Computed values

Within r²SCAN+U, Ni2AlSbO6 [R3] is found to have a net magnetization of 0.00 μB/atom.
rubidium gold telluride (RbAuTe) [P6_3/mmc] was studied in PBE, where its net magnetization equals 0.00 μB/atom.
Within r2SCAN, RbHg3 [R-3m] is found to have a net magnetization of 0.00 μB/atom.
Within r²SCANh, SrPdSi3 [I4mm] is found to have a net magnetization of 0.00 μB/atom.
Sr2VSeS4 [P-1] was studied in r²SCAN+rVV10, where its net magnetization equals 0.00 μB/atom.
cyanogen chloride [Pmmn] was studied in PBE+D3, where its net magnetization equals 0.00 μB/atom.
neodymium samarium oxide (NdSmO3) [Cmc2_1] was studied in r2SCAN (remark: 4f moments left out), where its net magnetization equals 0.00 μB/atom.
B2O2S [I41] was studied in PBE, where its net magnetization equals 0.00 μB/atom.